Computed values

* trigonal Al3Pd2 [P-3m1], randomly placed Pd vacancies, 6.0 per 100 lattice sites, or 15% of the Pd sites: r2SCAN on PBEsol geometries density of states at the Fermi level 0.25 states/(eV atom)
* the gas-phase dissociation RhCp(C2H4)(CO) → RhCp(CO) + C2H4: B2GP-PLYP-D3(BJ)//ωB97X-D3(BJ) (remark: not checked against measurements; a ground state's spin is unsure) bond dissociation energy at 0 K 2.19 eV